1. Cs2MnI6 in Fm-3m, cubic: DFT-PBE net magnetization 0.00 Bohr magnetons per atom